Calculated properties

Crystal, Symmetry, Case, Method, Volume [Å3/atom]
Na2AsPS4, #1, uniaxially strained by +2% along [001], r2SCAN, 23.6